DFT results

With PBEsol on r2SCAN+rVV10 geometries, we obtain for a shorted capacitor of polar (Pca21) ZrO2 (001) between Nb(110) electrodes (8 cation planes thick, bcc Nb strained to fit the film, abrupt single-domain model, polarization counted from cubic fluorite) (remark: the same calculation in r2SCAN+rVV10 missed its lab check; includes any change in the interface's bonding) an electron barrier change ΔΦn upon polarization switching (away from the electrode minus toward it) of 0.16 eV. Calculations on an O vacancy near the interface of amorphous SiO2 on β-Ga2O3(010) (0.8 Å into the β-Ga2O3 from interface 1, at a site bonded to 2 Ga + 1 Si) with r2SCAN (remark: one site in one model; a metastable level in HSE06; the same calculation in HSE06 missed its lab check) yield a (+1/0) charge transition level above the VBM of β-Ga2O3 of 1.92 eV. Calculations on the reaction O-H* + Ta(NMe2)5 → O-Ta(NMe2)4* + HNMe2 (first ligand exchange) on monoclinic HfO2(-111) surface, hydroxylated to 2.3 terminal OH nm⁻² and 2.3 bridging OH nm⁻², with 2.3 H2O nm⁻² (lateral cell area of 1.31 nm²) with r2SCAN+rVV10 (remark: not checked against measurements) yield an adsorption energy before reaction (negative if bound) of -0.96 eV, a ΔE_rxn from the separated reactants to the separated products of -0.58 eV, an E(separated products, best site found) − E(separated reactants) of -1.51 eV, an energy change from separated reactants to products still adsorbed on the surface of -1.32 eV and a desorption energy E_des (gaseous product) of 0.74 eV. Calculations on the nearest metal to an H on metal at an O vacancy holding one H (charge +1) in amorphous In-Ga mixed oxide with a molar In-to-Ga ratio of 1:2 with LAK ΔSCF on r2SCAN geometries (remark: not checked against measurements; a learned potential made the glass; without the cell's charged background, about 0.2 eV higher per unit of positive charge; some sites aren't minima in HSE06; some sites include a lasting rearrangement of the glass) yield a Ga 2p XPS binding-energy shift from the element's average in the defect-free film (mean over 21 Ga-occupied sites) of 0.13 eV, a minimum Ga 2p core-level binding-energy shift over 21 Ga sites (relative to the Ga mean in the defect-free film) of -0.44 eV, a Ga 2p BE shift vs. the defect-free film's Ga mean (highest of 21 sites occupied by Ga) of 0.46 eV, an average Ga 2p BE shift for the 13 sites with 3 O and 1 H nearest neighbors (vs. the Ga mean in the defect-free film) of 0.10 eV and an average Ga 2p BE shift for the 8 sites with 4 O and 1 H nearest neighbors (vs. the Ga mean in the defect-free film) of 0.17 eV. Calculations on the etch step (*Ge)2(*GeI)GeI + HI(g) → (*Ge)2GeI2 + *GeHI (HI breaking the Ge-Ge dimer bond) on dimerized Ge(100)-(2×1) with one terminal Ge-I bond per dimer atom (1.28 nm² slab model) with RPBE//r2SCAN+rVV10 (remark: r2SCAN+rVV10 missed its lab check on barriers) yield a reaction barrier measured from the adsorbed initial state of 2.93 eV, a transition-state energy relative to the separated reactants of 2.97 eV, a reverse barrier height of 0.86 eV and an overall activation energy (maximum energy increase from any state to any subsequent state) of 2.97 eV. With optB86b-vdW on r2SCAN geometries, we obtain for vacancy-assisted molybdenum migration in titanium silicocarbide in P63/mmc, hexagonal (substituting for Si, as a complex with a vacant Si site) (remark: the same calculation in r2SCAN missed its lab check) a diffusion activation energy at constant vacancy concentration of 0.88 eV. With rev-vdW-DF2, we obtain for Al(C2H5)3/Al-terminated θ-CuAl2(001) with 2.2 hfac nm⁻² preadsorbed (1.83 nm² cell, hfac: hexafluoroacetylacetonate) (remark: the layer rearranges into a lower form than its reference; the search may have missed a lower arrangement of the layer) a maximum Al-C bond length within the adsorbate of 2.00 Å and a max. C-C bond length (adsorbate) of 1.54 Å. With r2SCAN, we obtain for Ta substituting for Si at an undissociated screw dislocation in silicon carbide in F-43m, cubic (Burgers vector 1/2⟨110⟩, line along ⟨110⟩, core structure: glide set, reconstructed with a double period, one defect per 12.3 Å of line) a distance between Ta and its closest neighboring atom at the core, charge +1 of 1.96 Å, a Löwdin atomic charge of Ta at the dislocation core (defect charge state +1) of 1.23 e, a separation between the most favourable binding site and the centre of the dislocation core in charge state +1 of 3.1 Å and an excess Voronoi volume of its most stable site in the clean dislocation core, for charge state +1 of 2.7 %. With r2SCAN-D4//ωB97X-D3(BJ), we obtain for the gas-phase dissociative ionization e⁻ + Y(NEtMe)2(OH) → Y(NEtMe)2⁺ (rearranged) + OH + 2 e⁻ (remark: not checked against measurements) a reaction threshold energy from thermochemistry at 0 K of 10.07 eV. With HSE06 ΔSCF on r2SCAN+rVV10 geometries, we obtain for a C atom (in a molecule with no bond to the surface; bonded to 2 H, O and C; one of 3 alike) of intact adsorbed Sb(OEt)3 on α-cristobalite SiO2(101) with 4.9 single silanols per nm² (coverage 0.61 per nm²) (remark: its lab check passed, but had no case like this; less sure, as electrons probably drifted into a level that the hole pulls down) a C 1s binding energy (referenced to the vacuum level of the adsorbate-free surface, calibrated to one measured line) of 291.89 eV. Calculations on vacancy-assisted zinc migration in RuTi in Pm-3m, cubic (substituting for Ru, as a complex with a vacant Ru site) with PBEsol on r2SCAN geometries (remark: not checked against measurements) yield an impurity–vacancy binding energy (positive if attractive) of 0.04 eV. With HSE06, we obtain for a carbon-on-nitrogen substitution (C_N) in wurtzite aluminum nitride in P63mc, hexagonal (+5 charge state, C relaxes to an interstitial-like position next to the vacated site) a distance r(C–N) to the nearest N (counting atoms neighbouring C or its initial position) of 1.19 Å, a distance r(C–Al) to the nearest Al (counting atoms neighbouring C or its initial position) of 2.02 Å, a C–Al distance for the 2nd nearest Al atom among the neighbors of C and of its initial site of 2.41 Å, an interatomic distance between C and the 3rd through 4th nearest of the aluminum atoms neighboring it or its unrelaxed position of 3.07 Å and a d(C–Al) for the 5th closest Al atom among the neighbours of C and of its initial site of 4.29 Å.